With DD-PBE0 on HSE06 geometries, we obtain for a substitutional magnesium impurity at the silicon site paired with a substitutional phosphorus impurity at the silicon site in 4H-SiC (4H polytype, charge 0, spin 1/2, on the quasi-cubic site of Si and the quasi-cubic site of Si, about C1 symmetry, nucleus: Si with 4 C at 1.85 to 1.89 Å, 1.85 Å from the atom with the most spin) (remark: the isotropic part lacks core polarization) an isotropic HFCC of ²⁹Si of 25.4 MHz and a b(²⁹Si) (A∥ = a + 2b) of 0.36 MHz.

Calculations on Pt on Si's site next to Te on Si's site in diamond cubic Si in Fd-3m (charge +1, spin 1/2, about Cs symmetry, nucleus: Si with 1 Pt at 2.32 Å and 3 Si at 2.33 to 2.41 Å, 2.32 Å from the atom with the most spin, mean of 2 alike) with PBEsol on HSE06 geometries (remark: the isotropic part lacks core polarization) yield an isotropic HFCC of ²⁹Si of -16.4 MHz and a b(²⁹Si) (A∥ = a + 2b) of -4.58 MHz.